Calculated properties

## Br4 Cl2 Hf1 In2(001) surface [C2/m, No. 12], slab thickness = 11.9 Å
HSE06 results
ionization potential: 7.00 eV

## YHBrI [P-3m1], sheet, 3 layers
LDA results
remark: doubtful
ionization potential: 6.14 eV

## InGa2P2Sb [Cm], (010) surface, 6.2 Å film
sX-LDA results
ionization potential: 5.55 eV

## In2 O3(11-20) surface [R-3, No. 148], slab thickness = 11.1 Å
HSE06 results
ionization potential: 7.69 eV
expt.: In2 O3 (Ia-3): ionisation energy = 8.15 eV

## S2 Y1(001) surface [P2₁/c, No. 14], slab thickness = 11.6 Å
r2SCAN results
ionization potential: 5.85 eV

## Cd1 Cs2 Ge1 Te4(100) surface [I-42m, No. 121], slab thickness = 9.0 Å
PBEsol results
ionization potential: 5.10 eV

## In2 P2 Sr1(11-20) surface [R-3m, No. 166], slab thickness = 4.1 Å
HSE06 results
ionization potential: 4.07 eV

## C2 Si1 Ti1(100) surface [P-4m2, No. 115], slab thickness = 11.1 Å
HSE12s results
ionization potential: 4.77 eV

## O2 Zr1(010) surface [C2/m, No. 12], slab thickness = 11.8 Å
r2SCAN results
ionization potential: 6.73 eV

## Mg1 O5 Ti1 Zr1(001) surface [C2/m, No. 12], slab thickness = 10.2 Å
LAK results
ionization potential: 6.07 eV

## Ba3 O6 Y2(101) surface [I4/mmm, No. 139], slab thickness = 4.3 Å
LDA results
ionization potential: 3.93 eV

## chalcopyrite LiAlTe₂(110) surface, slab thickness = 15.7 Å
HISS results
ionization potential: 6.52 eV

## Be1 Na1 P1(100) surface [P4/nmm, No. 129], slab thickness = 5.6 Å
PBEsol results
ionization potential: 3.80 eV

## plattnerite (PbO₂), (110) facet, slab thickness = 14.1 Å
mTASK results
ionization potential: 7.52 eV

## ordered Rb₀.₄Na₀.₆Br(010) surface [C2/m, No. 12], slab thickness = 6.7 Å
r2SCAN results
ionization potential: 5.58 eV

## BaRhO6I [P312], (11-20) surface, 7.9 Å film
r2SCAN results
ionization potential: 5.56 eV

## ordered Sc₀.₆Ga₀.₄N(010) surface [Immm, No. 71], slab thickness = 6.7 Å
r2SCAN results
ionization potential: 4.22 eV

## Al1 Ga1 Se3, point defect Vac_Al× in a sheet, 60-atom simulation cell
HSE06 results
remark: doubtful
ionization potential: 6.26 eV

## F3 In1 Mn1(100) surface [Ama2, No. 40], slab thickness = 4.1 Å
BEEF-vdW results
remark: not the ground state
ionization potential: 5.70 eV

## CdHgSeTe [Pmc21], (010) surface, 7.7 Å film
BEEF-vdW results
ionization potential: 5.26 eV

## Ba1 F6 Os1(11-20) surface [R-3m, No. 166], slab thickness = 3.8 Å
HISS results
ionization potential: 7.16 eV

## F6 Pb1 Pd1(11-20) surface [R-3m, No. 166], slab thickness = 3.7 Å
HSE12s results
ionization potential: 9.91 eV

## Ag1 Al1 Cd2 S4(100) surface [I-42m, No. 121], slab thickness = 11.5 Å
PBEsol results
ionization potential: 6.34 eV

## MgPbF6 [R-3], (11-20) surface, 13.3 Å film
PBEsol results
ionization potential: 9.37 eV

## Rb3AuSn4 [Pmmn], (100) surface, 10.6 Å film
HISS results
ionization potential: 3.27 eV

## Ag1 Se2 Y1(100) surface [P-42₁m, No. 113], slab thickness = 13.2 Å
TASK results
ionization potential: 6.07 eV

## ordered Hg₀.₇₅Zn₀.₂₅S, (010) thin film, ca. 8 Å thick, in the ordered crystal's own setting
HSEsol results
ionization potential: 6.28 eV

## Al1 H1 Si1 Sr1(11-20) surface [P3m1, No. 156], slab thickness = 12.6 Å
HLE17 results
ionization potential: 4.77 eV

## Au1 I2 Rb3(100) surface [I4/mmm, No. 139], slab thickness = 10.2 Å
r2SCAN+D4 results
ionization potential: 5.01 eV

## Au1 Hf1 N1(10-11) surface [R-3m, No. 166], slab thickness = 12.1 Å
HSE06 results
remark: doubtful: the cells may differ in a second way, such as a distortion that only some of them made, so their differences needn't come from the stated change
ionization potential: 4.79 eV

## Ge1 Hf1 O4(010) surface [P2₁2₁2, No. 18], slab thickness = 10.0 Å
r2SCAN results
ionization potential: 6.76 eV

## KHfO3 [C2/c], (010) surface, 11.4 Å film
r2SCAN results
ionization potential: 2.15 eV